Compound	Case	Theory	Remark	Result
V_O in a-InGaZnO4 (cooling rate 3 K/ps)	structure 5, 168 atoms per cell	HISS + transition-state theory with r2SCAN prefactors	a learned potential made the glass; not checked against measurements	log10 of the defect diffusivity in cm²/s, charge +2, 100 °C -23.1; log10 of the defect diffusivity in cm²/s, charge +2, 200 °C -18.7; log10 of the defect diffusivity in cm²/s, charge +2, 300 °C -15.8; log10 of the defect diffusivity in cm²/s, charge +2, 400 °C -13.8
V_O in amorphous In-Zn-O (In:Zn = 1:2 at. ratio)	structure 5, 156 atoms per cell	HISS + transition-state theory with r2SCAN prefactors	a learned potential made the glass; not checked against measurements	log10 of the defect diffusion coefficient in cm²/s at 100 °C, with the Fermi level at the CBM and trapping at charge 0 -20.6; log10 of the defect diffusion coefficient in cm²/s at 200 °C, with the Fermi level at the CBM and trapping at charge 0 -16.3; log10 of the defect diffusion coefficient in cm²/s at 300 °C, with the Fermi level at the CBM and trapping at charge 0 -13.5; log10 of the defect diffusion coefficient in cm²/s at 400 °C, with the Fermi level at the CBM and trapping at charge 0 -11.6
H interstitial in an amorphous In-Ga mixed oxide (In:Ga = 1:1 by moles of metal)	structure 4, 180 atoms per cell	HSE06 (relaxed in HSE06) + transition-state theory with r2SCAN prefactors	a learned potential made the glass; the activation energy is too high, to judge by measurements; the highest saddle's energy is only estimated	log10 of the defect diffusion coefficient in cm²/s at 100 °C, with the Fermi level at the CBM and trapping at charge -1 -18.5; log10 of the defect diffusion coefficient in cm²/s at 200 °C, with the Fermi level at the CBM and trapping at charge -1 -14.8; log10 of the defect diffusion coefficient in cm²/s at 300 °C, with the Fermi level at the CBM and trapping at charge -1 -12.4; log10 of the defect diffusion coefficient in cm²/s at 400 °C, with the Fermi level at the CBM and trapping at charge -1 -10.8
interstitial H in amorphous Ga2O3	180-atom sample no. 3	r2SCAN + transition-state theory	a learned potential made the glass; the activation energy is too high, to judge by measurements	log10 of the defect diffusion coefficient in cm²/s at 100 °C, with the Fermi level at the CBM and trapping at charge -1 -17.6; log10 of the defect diffusion coefficient in cm²/s at 200 °C, with the Fermi level at the CBM and trapping at charge -1 -14.1; log10 of the defect diffusion coefficient in cm²/s at 300 °C, with the Fermi level at the CBM and trapping at charge -1 -11.9; log10 of the defect diffusion coefficient in cm²/s at 400 °C, with the Fermi level at the CBM and trapping at charge -1 -10.4
interstitial hydrogen in amorphous indium gallium zinc oxide (In:Ga:Zn = 1:1:2)	structure 2, 162 atoms per cell	HSE06 + transition-state theory with r2SCAN prefactors	a learned potential made the glass; the activation energy is too high, to judge by measurements	log10 of the defect diffusivity in cm²/s, charge +1, 100 °C -16.5; log10 of the defect diffusivity in cm²/s, charge +1, 200 °C -13.6; log10 of the defect diffusivity in cm²/s, charge +1, 300 °C -11.7; log10 of the defect diffusivity in cm²/s, charge +1, 400 °C -10.4
interstitial hydrogen in amorphous indium gallium zinc oxide (In:Ga:Zn = 3:1:1)	structure 5, 168 atoms per cell	HISS + transition-state theory with r2SCAN prefactors	a learned potential made the glass; the activation energy is too high, to judge by measurements; the highest saddle's energy is only estimated	log10 of the defect diffusivity in cm²/s, charge +1, 100 °C -18.6; log10 of the defect diffusivity in cm²/s, charge +1, 200 °C -14.8; log10 of the defect diffusivity in cm²/s, charge +1, 300 °C -12.4; log10 of the defect diffusivity in cm²/s, charge +1, 400 °C -10.7
H interstitial in an amorphous Ga-Zn mixed oxide (Ga:Zn = 5:1 by moles of metal)	structure 3, 174 atoms per cell	HSE06 (relaxed in HSE06) + transition-state theory with r2SCAN prefactors	a learned potential made the glass; the activation energy is too high, to judge by measurements	log10 of the defect diffusion coefficient in cm²/s at 100 °C, with the Fermi level at the CBM and trapping at charge -1 -19.9; log10 of the defect diffusion coefficient in cm²/s at 200 °C, with the Fermi level at the CBM and trapping at charge -1 -15.8; log10 of the defect diffusion coefficient in cm²/s at 300 °C, with the Fermi level at the CBM and trapping at charge -1 -13.2; log10 of the defect diffusion coefficient in cm²/s at 400 °C, with the Fermi level at the CBM and trapping at charge -1 -11.4
interstitial hydrogen in amorphous indium gallium zinc oxide (In:Ga:Zn = 3:2:1)	structure 8, 174 atoms per cell	DD-PBE0 + transition-state theory with r2SCAN prefactors	a learned potential made the glass; the activation energy is too high, to judge by measurements	log10 of the defect diffusivity in cm²/s, charge +1, 100 °C -15.7; log10 of the defect diffusivity in cm²/s, charge +1, 200 °C -12.8; log10 of the defect diffusivity in cm²/s, charge +1, 300 °C -10.9; log10 of the defect diffusivity in cm²/s, charge +1, 400 °C -9.6
H interstitial in an amorphous In-Ga mixed oxide (In:Ga = 1:5 by moles of metal)	structure 2, 180 atoms per cell	HSE06 (relaxed in HSE06) + transition-state theory with r2SCAN prefactors	a learned potential made the glass; the activation energy is too high, to judge by measurements	log10 of the defect diffusivity in cm²/s, charge +1, 100 °C -19.5; log10 of the defect diffusivity in cm²/s, charge +1, 200 °C -15.9; log10 of the defect diffusivity in cm²/s, charge +1, 300 °C -13.5; log10 of the defect diffusivity in cm²/s, charge +1, 400 °C -11.9
oxygen vacancy (V_O) in amorphous indium gallium zinc oxide with In:Ga:Zn = 2:3:1	structure 2, 174 atoms per cell	HSE06 + transition-state theory with r2SCAN prefactors	a learned potential made the glass; not checked against measurements; corrected for the glass's own relaxation	log10 of the defect diffusivity in cm²/s, charge +2, 100 °C -26.6; log10 of the defect diffusivity in cm²/s, charge +2, 200 °C -21.4; log10 of the defect diffusivity in cm²/s, charge +2, 300 °C -18.0; log10 of the defect diffusivity in cm²/s, charge +2, 400 °C -15.6
oxygen vacancy (V_O) in amorphous indium gallium zinc oxide with In:Ga:Zn = 1:1:4	structure 4, 156 atoms per cell	r2SCAN + transition-state theory	a learned potential made the glass; not checked against measurements	log10 of the defect diffusivity in cm²/s, charge +2, 100 °C -20.3; log10 of the defect diffusivity in cm²/s, charge +2, 200 °C -16.2; log10 of the defect diffusivity in cm²/s, charge +2, 300 °C -13.4; log10 of the defect diffusivity in cm²/s, charge +2, 400 °C -11.4
V_O in amorphous In-Zn-O (In:Zn = 2:1 at. ratio)	structure 6, 168 atoms per cell	DD-PBE0 + transition-state theory with r2SCAN prefactors	a learned potential made the glass; not checked against measurements	log10 of the defect diffusivity in cm²/s, charge +2, 100 °C -13.7; log10 of the defect diffusivity in cm²/s, charge +2, 200 °C -11.1; log10 of the defect diffusivity in cm²/s, charge +2, 300 °C -9.4; log10 of the defect diffusivity in cm²/s, charge +2, 400 °C -8.3
interstitial hydrogen in amorphous indium gallium zinc oxide (In:Ga:Zn = 10:1:1)	structure 6, 177 atoms per cell	DD-PBE0 + transition-state theory with r2SCAN prefactors	a learned potential made the glass; the activation energy is too high, to judge by measurements	log10 of the defect diffusivity in cm²/s, charge +1, 100 °C -17.7; log10 of the defect diffusivity in cm²/s, charge +1, 200 °C -14.2; log10 of the defect diffusivity in cm²/s, charge +1, 300 °C -12.0; log10 of the defect diffusivity in cm²/s, charge +1, 400 °C -10.4
oxygen vacancy (V_O) in amorphous indium gallium zinc oxide with In:Ga:Zn = 2:1:2	structure 4, 161 atoms per cell	HSE06 (relaxed in HSE06) + transition-state theory with r2SCAN prefactors	a learned potential made the glass; not checked against measurements; corrected for the glass's own relaxation	log10 of the defect diffusivity in cm²/s, charge +2, 100 °C -21.0; log10 of the defect diffusivity in cm²/s, charge +2, 200 °C -16.9; log10 of the defect diffusivity in cm²/s, charge +2, 300 °C -14.2; log10 of the defect diffusivity in cm²/s, charge +2, 400 °C -12.2
H interstitial in an amorphous In-Zn mixed oxide (In:Zn = 1:1 by moles of metal)	structure 4, 162 atoms per cell	HISS + transition-state theory with r2SCAN prefactors	a learned potential made the glass; the activation energy is too high, to judge by measurements; the highest saddle's energy is only estimated; corrected for the glass's own relaxation	log10 of the defect diffusivity in cm²/s, charge +1, 100 °C -20.0; log10 of the defect diffusivity in cm²/s, charge +1, 200 °C -16.2; log10 of the defect diffusivity in cm²/s, charge +1, 300 °C -13.7; log10 of the defect diffusivity in cm²/s, charge +1, 400 °C -11.9
interstitial hydrogen in amorphous indium gallium zinc oxide (In:Ga:Zn = 1:3:2)	structure 2, 168 atoms per cell	HSE06 + transition-state theory with r2SCAN prefactors	a learned potential made the glass; the activation energy is too high, to judge by measurements	log10 of the defect diffusivity in cm²/s, charge +1, 100 °C -19.1; log10 of the defect diffusivity in cm²/s, charge +1, 200 °C -15.2; log10 of the defect diffusivity in cm²/s, charge +1, 300 °C -12.7; log10 of the defect diffusivity in cm²/s, charge +1, 400 °C -10.9